DFT results

wurtzite gallium mononitride, Cd-P pair (Cd_{Ga}–P_{N}), charge 0, spin 1/2, about Cs symmetry, nucleus: Ga with 4 N at 1.92 to 1.96 Å, 5.04 Å from the atom with the most spin, mean of 2 alike
functional: HSE06
remark: rough, as it's sensitive to the k-mesh; the isotropic part lacks core polarization
smallest-magnitude principal value of the ⁶⁹Ga hyperfine tensor: -7.91 MHz
intermediate-magnitude principal value of the ⁶⁹Ga hyperfine tensor: -12.1 MHz
gallium-69 hyperfine parameter along the principal axis of strongest coupling: -14.0 MHz

beta-gallium sesquioxide (space group C2/m), Mg-Si pair (Mg_{Ga}–Si_{Ga}), charge +1, spin 1/2, on the Ga site with 4 O at a mean 1.84 Å and the Ga site with 6 O at a mean 2.00 Å, about C1 symmetry, nucleus: Ga with 4 O at 1.81 to 1.92 Å, 1.92 Å from the atom with the most spin
functional: HSE06
remark: the isotropic part lacks core polarization
smallest-magnitude principal value of the ⁶⁹Ga hyperfine tensor: -72.4 MHz
intermediate-magnitude principal value of the ⁶⁹Ga hyperfine tensor: -76.7 MHz
gallium-69 hyperfine parameter along the principal axis of strongest coupling: -80.0 MHz